## barylite-1O (BaBe2Si2O7), Al_{Be}
r2SCAN with HSE06 band edges results
zero-phonon transition energy for hole capture by the q = -1 defect: 5.84 eV
Franck–Condon relaxation energy on hole trapping by the -1 charge state: 3.19 eV
⟨ħω⟩ (h⁺ capture, initial q = -1): 56 meV
lower-bound Huang-Rhys factor for capture of a hole by the defect with charge -1: 57.2
crossing-point barrier for nonradiative multiphonon hole capture by the center in charge state -1: 0.55 eV
luminescence band maximum for radiative capture of a hole by the defect with charge -1: 2.65 eV

## In6WO12 (R-3), Nb on W's site
HSE results
transition level (−/+) above E_v: 1.19 eV
transition level (−/+) below E_c: 2.56 eV